{"formula": "clean Ru(0001) vs. amorphous SiO2 with 4.1 OH/nm²", "case": "initial uptake of TiI4 with no inhibitor, p_precursor = 10 Pa", "xc": "transition-state theory on rev-vdW-DF2//r2SCAN+rVV10 (no better than guessing on published processes)", "remark": "this method missed its lab check on sticking probabilities; first steps on ideal surfaces, not a film's selectivity; one patch of a glass that a learned potential made; the slab has a lower form; this approach missed its lab check on selectivity; uptake on Ru(0001) may be too high; uptake on SiO2 may be too low", "log10 of the ratio of the uptake rate on Ru(0001) to that on SiO2 at 250 °C": 3.2, "log10 of the ratio of the uptake rate on Ru(0001) to that on SiO2 at 400 °C": 3.8, "log10 of the ratio of the uptake rate on Ru(0001) to that on SiO2 at 550 °C": 4.1}